PBE0-D3(BJ)//ωB97X-D3(BJ) run on gaseous NiF3, name: nickel trifluoride finished: ΔE_elec (doublet − quartet) = 0.53 eV